{"formula": "bilayer of ZrSSe (S-Zr-Se from the bottom) on ZrSSe (Se-Zr-S from the bottom) sliding from AcB CaB to AcB AbC stacking", "case": "stacking listed bottom to top, anions in uppercase", "xc": "optB86b-vdW", "remark": "not checked against measurements; sensitive to the choice of valence shells", "shear domain wall energy (Frenkel-Kontorova model) [eV/nm]": 0.605, "tensile domain-wall energy per unit length in the FK model [eV/nm]": 0.958, "tensile domain wall width (Frenkel-Kontorova model) [nm]": 7.18}
{"formula": "bilayer of HfSSe (S-Hf-Se from the bottom) on HfSSe (Se-Hf-S from the bottom) sliding from AcB CaB to AcB AbC stacking", "case": "stacking listed bottom to top, anions in uppercase", "xc": "optB86b-vdW", "remark": "not checked against measurements; sensitive to the choice of valence shells", "shear domain wall energy (Frenkel-Kontorova model) [eV/nm]": 0.634, "tensile domain-wall energy per unit length in the FK model [eV/nm]": 0.998, "tensile domain wall width (Frenkel-Kontorova model) [nm]": 7.30}